Task: estimate the r²SCAN+rVV10 result for Y6Pt2Te3Se (No. 12).
Answer: formation energy per atom -1.58 eV atom⁻¹

Task: estimate the r2SCAN meta-GGA result for Ca3Mg2Ga4 (C2/m).
Answer: formation energy per atom -0.42 eV atom⁻¹